First-principles data

Compound & Space group & System & Method & Remark & Result \\
\hline
cleavage of the Si-H bond of SiH(GeH$_3$)$_2$-H (a cluster model of SiGe) by F⁻ with NH$_4$⁺ in aqueous solution & - & reactants plus 3 explicit H2O, preformed etchant complex conc. 1 M, associative mechanism & LC-ωPBE-D3(BJ)/SMD//B3LYP-D4 & this method missed its lab check; the change with temperature is unreliable & log10 of the Eyring rate constant per bond (s⁻¹) at 80 °C and 1 M preassociated etchant -3.7 \\
amorphous ternary oxide containing indium and zinc in a mole ratio of 1 to 3 & - & Zn atom (neighbours O at 1.95, 1.99 and 2.07 Å; H at 1.62 Å; nearest metal Zn at 2.74 Å; 1.62 Å from the defect) at an O vacancy with one H 3.2 Å away (charge -1; as H on metal; the missing O was bonded to 4 Zn; the metals nearest to the vacant site are Zn at 1.5 Å, Zn at 1.6 Å, Zn at 2.0 Å, Zn at 2.7 Å and Zn at 3.2 Å) & LAK ΔSCF on r2SCAN geometries & not checked against measurements; a learned potential made the glass; it may ionize in a larger cell; metals trap two of the electrons, and in HSE06 such forms are almost never as stable as charge +1; without the cell's charged background, about 0.2 eV higher per unit of positive charge & E$_B$(Zn 2p) − ⟨E$_B$(Zn 2p, defect-free film)⟩ 0.18 eV \\
wurtzite ZnO & P63mc & Ag on Zn's site next to Al on Zn's site, charge +1, spin 1/2, about C1 symmetry, nucleus: Ag with 4 O at 2.10 to 2.40 Å, part of the defect and with the most spin & DFT-HSE06 & transition-metal guests' couplings missed their lab check; the orbital term is left out, and may be large & ¹⁰⁷Ag HFC tensor eigenvalue with the smallest absolute value 72.6 MHz; ¹⁰⁷Ag HFC tensor eigenvalue with the second-largest absolute value 93.8 MHz; ¹⁰⁷Ag HFC tensor eigenvalue with the largest absolute value 166 MHz; core-polarisation contribution to the isotropic ¹⁰⁷Ag hyperfine constant 15.8 MHz \\
HfC & No. 225 & vacancy-mediated migration of Sc, on the Hf sublattice, in a pair with one Hf vacancy & RPBE on r2SCAN geometries & the same calculation in r2SCAN missed its lab check; a lower path may be missing & extrinsic diffusion activation energy (fixed vacancy concentration) 4.77 eV \\
o-Hf$_{0.5}$Zr$_{0.5}$O$_2$(100) on a-SiO$_2$ & - & O atom (bonded to 2 Zr at 2.11 to 2.41 Å and 2 Hf at 2.16 to 2.27 Å; 2.2 Å from the defect's centre; 5.1 Å into the orthorhombic Hf0.5Zr0.5O2 from the interface) at an O vacancy (charge +2; 5.9 Å into the orthorhombic Hf0.5Zr0.5O2 from the interface) in a stack & HSE06 ΔSCF & atoms' shifts narrowly missed their lab check; one small model of the interface; the alloy is an ordered stand-in & O 1s core-level shift relative to the same atom in the defect-free structure 0.59 eV \\
adsorbed atomic I on Si-terminated, (112)-oriented tetragonal WSi$_2$ predosed with F to a coverage of 14.5 × 10¹⁴ atoms/cm² & - & 1.24 nm² surface supercell & r2SCAN+rVV10//rev-vdW-DF2 & the same calculation in rev-vdW-DF2 missed its lab check on clean surfaces; the surface itself rearranges; the layer rearranges into a higher form than its reference, and a lower one may exist; an adsorbed state may be short-lived; the layer has a lower arrangement that the search missed; may include a further rebuilding of the surface & binding energy to the surface (negative if bound) -2.03 eV; weakening of adsorption relative to the clean surface (positive if weaker) 0.82 eV \\
Pt at an Ta site in a-Ta$_{50}$C$_{25}$N$_{25}$ & - & averaged over the different sites & RPBE on r2SCAN geometries & not checked against measurements; a learned potential made the glass & formation energy of the substitutional atom, bulk Pt and Ta references 1.47 eV \\
Ge(111) with every top Ge atom bearing a single Br & - & etch step (*Ge)3GeBr + HF(g) → (*Ge)3GeF + HBr(g) (HF replacing Br), surface unit cell of 1.25 nm² & r2SCAN+rVV10 & - & d_Ge-F (new bond, product) 1.74 Å \\
pristine Ir(111) & - & gain peak (mostly the C-H stretch of CH bonded to two C, Ir and Ru) in the infrared difference spectrum (after less before, reacting groups only, field normal to the surface, 20 cm-1 line width) of the step Ru(EtCp)2 → C14H17Ru* + H* (Ru(EtCp)2 dissociates at a C-H bond of an ethyl's CH3), 1.0 nm² supercell & r2SCAN+rVV10 & not checked against measurements; the product may have lower forms & IR intensity gain per cell, expressed as a single line of equal peak height 4.2 km/mol \\
monoclinic HfO$_2$(001) hydroxylated to 7.6 bridged OH groups/nm² & - & O atom (bonded to C, and to Hf of the surface; accepting an H bond from O) of intact adsorbed hexafluoroacetylacetone (enol), θ = 0.95 nm⁻² & HSE06 ΔSCF on r2SCAN+rVV10 geometries & its lab check passed, but had no case like this; at best metastable, as a reacted form is lower & BE(O 1s) relative to E$_{vac}$ of the surface prior to adsorption (single-line experimental calibration) 536.49 eV; oxygen 1s core-electron binding energy shift (ΔCEBE) from the same level in the substrate 1.18 eV \\
F diffusion along the Σ3(112)[1-10] symmetric tilt GB in fcc Rh & - & - & DFT-PBEsol & the same calculation in r2SCAN missed its lab check & F_Rh–V_Rh pair migration barrier along [1-10] 1.28 eV; F_Rh–V_Rh pair migration barrier along [11-1] 1.52 eV; fluorine interstitial migration energy in the [1-10] direction 0.38 eV; fluorine interstitial migration energy in the [11-1] direction 2.15 eV \\
amorphous SiO2 with 4.1 OH per nm² & - & band of the O-H stretch of weakly hydrogen-bonded OH bonded to Si (one mode per cell) at the reacting site after the step O-H* + O-Ru(EtCp)* → (O)2Ru* + EtCpH (earlier: Ru(EtCp)(dmpd) binds at O-H and loses dmpd as Hdmpd; dmpd = 2,4-dimethylpentadienyl), 1.5 nm² cell & rev-vdW-DF2 & one small patch, and a learned potential made the glass; the product may have lower forms & mean bond distance of the stretching bonds 0.973 Å \\
amorphous ternary oxide containing gallium and zinc in a mole ratio of 5 to 1 & - & O atom (neighbours Ga at 1.89 Å (which has 4 O), Ga at 1.92 Å (4 O), Ga at 1.97 Å (6 O), Zn at 2.07 Å (6 O)), melt-quench model no. 3, without defects, 1 eV smearing, energy calibration from the experimental ZnO peak position & r2SCAN with half a core hole & such values missed their lab check; a learned potential made the glass & E$_{onset}$ (O K-edge, σ = 0.25 Mb) 533.57 eV; centroid energy of the O K-edge absorption spectrum between 528 and 548 eV 539.59 eV; photon energy of the 1st of 3 absorption maxima at the oxygen K edge 535.8 eV; energy position of oxygen K-edge XANES peak 2 of 3 539.5 eV; O K-edge XAS peak energy E$_{peak}$ (3rd of 3) 543.4 eV \\
initially clean Cu(110) with 8.4 Cl atoms added per nm² & - & recoil ejection of Cl from the surface, Cl knocked outward at 0° to the surface normal, starting 0.41 Å below the highest atom, 3 Cl-Cu bonds to the substrate, 0.72 nm² supercell at 0 K & r2SCAN+rVV10 on r2SCAN geometries & the same calculation in r2SCAN missed its lab check on differences between elements' cohesive energies & unrelaxed removal energy of neutral Cl (all atoms fixed) 3.39 eV \\
GaAl3P4 & P-43m & K on Ga's site, an ordered alloy & r2SCAN with HSE06 band edges + a polaron self-interaction correction & a charge may not be stable & ZPL energy for electron capture by the -1 charge state 0.84 eV; Franck–Condon shift for electron capture at charge -1 0.19 eV; ⟨ħω⟩ (e⁻ capture, initial q = -1) 42 meV; Huang–Rhys factor (lower bound) for electron capture in the -1 charge state 4.7; classical barrier for nonradiative electron capture in the -1 charge state 0.54 eV; full width at half maximum of the emission band at 300 K for electron capture at charge -1 0.26 eV \\
Si & - & (Ga$_{\mathrm{Si}}$ + Se$_{\mathrm{Si}}$) complex, charge 0, spin 1/2, about C3v symmetry, nucleus: Si with 4 Si at 2.35 to 2.36 Å, 3.86 Å from the atom with the most spin, mean of 3 alike & DFT-HSE06 & probably depends on the cell's size; the isotropic part lacks core polarization & smallest-magnitude principal value of the ²⁹Si hyperfine tensor -9.83 MHz; median-magnitude eigenvalue of A(²⁹Si) -10.0 MHz; ²⁹Si principal hyperfine coupling constant of largest magnitude -11.9 MHz \\
2H-MoS2 & P63/mmc & O on S's site next to Se on S's site, 2H polytype, at the measured lattice, charge 0, C1 symmetry, local vibrational mode: the 3rd highest of 4 & DFT-r2SCAN & may lie within the host's longitudinal optical band & ω$_{harm}$ 485 cm⁻¹ \\
monoclinic ZrO$_2$ & No. 14 & (Ge$_{\mathrm{Zr}}$ + Ti$_{\mathrm{Zr}}$) complex, charge 0, atom: Ti with 6 O at 1.84 to 2.31 Å, part of the defect & r2SCAN ΔSCF & such values missed their lab check, which had only other elements & Ti 2p XPS chemical shift vs. Ti on the Zr site (q = 0) -0.13 eV; initial-state component of the Ti 2p XPS chemical shift, referenced to titanium substituting for zirconium in the 0 charge state -0.20 eV; final-state screening term in ΔE$_B$(Ti 2p) relative to Ti_Zr(q = 0) 0.07 eV \\
otherwise unpassivated InN(11-20) surface & - & reaction NH3(g) + H* → NH2* + H2(g) (exchange with a surface group; the molecule's H atom bonds to the surface group's H atom, and the rest of the molecule stays on the surface) at a surface In atom, surface cell area 1.40 nm² & rev-vdW-DF2//r2SCAN+rVV10 & not checked against measurements & reactant adsorption energy (negative if bound) -1.51 eV; energy change on going from the separated reactants to the separated products 0.12 eV; ΔE$_{rxn}$ from the separated reactants to the adsorbed products, prior to desorption 0.01 eV; product desorption energy 0.10 eV \\
the gas-phase dissociation Mo(C2Me2)(CO)5 → Mo(CO)5 + MeC≡CMe & - & C2Me2: 2-butyne & B2GP-PLYP-D3(BJ)//ωB97X-D3(BJ) & not checked against measurements & bond dissociation energy at 0 K 1.22 eV \\
bulk AlSb (F-43m) in which 1.56% of the aluminum sites are occupied by silicon (impurity density 2.7×10²⁰ cm⁻³) & - & neutral dopant repeated periodically, cell clamped at the dopant-free r2SCAN+rVV10 lattice, SO coupling ignored & TASK on r2SCAN geometries & not checked against measurements; the conduction band edge is ill-defined & dopant-induced shift of the lowest split conduction-band-edge level in the minority spin channel -0.148 eV; spectral weight w of the lowest-lying sublevel of the minority-spin conduction-band edge 24 %; shift due to doping of the second-lowest minority-spin level arising from the splitting of the conduction band minimum (CBM) 0.020 eV; minority-spin spectral weight of the second-lowest CBM sublevel 73 % \\
Al7BN8 & Cm & Co on B's site, an ordered alloy, in the growth that favours it most, with chemical potentials relative to the elements of 0 eV for Co and -1.72 eV for B & r2SCAN with HSE06 band edges & the host itself is unstable; the chemical potentials are unsure; not checked against measurements & formation energy ΔE$_f$ with the Fermi level at the center of the bandgap -0.50 eV \\
free-standing (0001) La$_2$O$_3$ slab (hexagonal, P-3m1) comprising 6 cation layers & - & indexed on a 3.9 × 3.9 × 6.1 Å cell, 2×2 cell, bare, doped with 2 N for O and 1 O vacancy per 53 Å² cell, dopants in the second cation layer & one-shot HSE06 on r2SCAN+rVV10 orbitals and geometries & not checked against measurements & energy to dissolve nitrogen, consuming NH$_3$ and producing H$_2$O 3.718 eV per N \\
amorphous ternary oxide containing indium and zinc in a mole ratio of 2 to 1 & - & Zn atom (bonded to 4 O at 1.90 to 2.05 Å), pristine structure from quench run 7 & HSE06 on r2SCAN geometries & such values missed their lab check; a learned potential made the glass & ⁶⁷Zn C_Q 34.4 MHz \\
gaseous GeI4 & - & name: germanium tetraiodide & binary-encounter-Bethe (BEB) theory on G0W0 levels//ωB97X-D3(BJ) & not checked against measurements & electron energy at the ionization cross section maximum 52 eV \\
metal-insulator-metal stack (amorphous Al$_2$O$_3$, W(110) electrodes, O excess of 6.2 atoms/nm²) & - & O atom (bonded to 4 Al at 1.83 to 2.09 Å; 4.0 Å from the defect's centre; 3.8 Å into the amorphous Al2O3 from the electrode's outer plane) at an O vacancy (3.8 Å into the amorphous Al2O3 from the electrode's outer plane) in a stack & r2SCAN ΔSCF & atoms' shifts narrowly missed their lab check; one small model of the interface; the stack has a lower, rebuilt form; includes a wider rearrangement of the stack; a lower structure may be missing; the oxide's binding energies are probably too high & O 1s BE (vs. E$_F$, calibrated to one measured line) 532.62 eV \\
supported Pt_3 cluster on bare RuO$_2$(110) & - & most stable flat-lying geometry & DFT-PBEsol & the slab's magnetism may be an artefact & minimum intra-cluster Pt-Pt bond length 2.48 Å; distance to the nearest surface O atom 1.98 Å; Bader charge transfer from the cluster to the support (positive when the cluster loses electrons) 0.47 e; m$_s$ of the cluster (Hirshfeld, net) 0.4 μB; cluster–substrate binding energy excluding the relaxation of the detached cluster (positive = bound) 5.86 eV \\
aqueous-phase hydrolysis of the Si-O linkage by water in the Si(OH)F$_2$-OSiH$_3$ cluster representing SiO$_2$ & - & associative pathway in pure water, 4 extra explicit H2O & ωB97M-V/SMD//B3LYP-D4 & this method missed its lab check & reactant-complex free energy at 25 °C, referenced to the free reactants 19.2 kJ/mol; Gibbs free energy of the first transition state (Si-O bond formation) relative to the separated reactants at 25 °C 31.0 kJ/mol; G$_{rel}$ of the 1st intermediate (adduct, T = 25 °C, referenced to separated reactants) 20.6 kJ/mol; relative free energy of the second transition structure (H transfer) at 25 °C, with the sum of the isolated reactants set to zero 28.9 kJ/mol; Gibbs free energy of the second intermediate (adduct) relative to the separated reactants at 25 °C 21.2 kJ/mol; Gibbs free energy change at 25 °C from the isolated reactants to the third transition state (transfer of hydrogen) 43.7 kJ/mol \\
o-ZrO$_2$ (Pca2_1) anion-codoped with N (1.56% of the anion sites) and Cl (1.56% of the anion sites) & - & uniform P → −P switching, O through the cation planes via Pbcm, unstressed Zr$_{32}$O$_{62}$NCl cell & DFT-r2SCAN & the same calculation in r2SCAN+rVV10 missed its lab check; real films switch at far lower fields & intrinsic coercive field from max. dE/dP along the path, forward switching 13.6 MV/cm; homogeneous-switching coercive field from the path's steepest slope, backward 13.4 MV/cm \\
chd* → cyclo[CH$_2$CHCHCHCHCH]* + H* on the (110) facet of Mo precovered with 10.7 O per square nanometre & - & 1.12 nm² cell, chd: 1,3-cyclohexadiene & optB88-vdW//rev-vdW-DF2 & the same calculation in rev-vdW-DF2 missed its lab check on clean surfaces' barriers; the layer rearranges into a higher form than its reference, and a lower one may exist; the layer has a lower arrangement that the search missed & transition-state energy relative to the adsorbed reactant 0.40 eV \\
V2AlC & P63/mmc & Mn on V's site & RPBE on r2SCAN geometries & not checked against measurements & defect formation energy of dissolved Mn, chemical potentials fixed by bulk Mn and bulk V 0.93 eV \\
amorphous In-Ga-Zn oxide (In:Ga:Zn = 1:4:1) & - & O atom (bonded to 2 Ga and 1 Zn; 3.02 Å from the defect) at an O vacancy holding one H (charge -1; as H on metal; the missing O was bonded to 3 Ga and 1 Zn; nearest metals Ga at 1.5 Å, Ga at 1.8 Å, Zn at 2.2 Å, Ga at 2.4 Å and Zn at 3.4 Å) & LAK on r2SCAN geometries & such values missed their lab check; a learned potential made the glass; it may ionize in a larger cell; metals trap two of the electrons, and in HSE06 such forms are almost never as stable as charge +1 & ¹⁷O NMR quadrupolar coupling parameter C_Q 6.37 MHz \\